DFT results

* MnFe6Al5, (010)-oriented slab, approx. thickness: 12 Å, orientation: {110} (parent cubic basis): DFT (PBEsol) lattice parameter a 3.999 Å, cell length b 5.647 Å, mean NN distance 2.419 Å, out-of-plane distance between the outermost atoms 10.42 Å
* LaInO [P4/nmm], (100)-oriented surface, film thickness 10.1 Å: hybrid DFT (HSE06) (remark: doubtful: it includes the strain energy of another functional's geometry) γ_surf 0.6 J m-2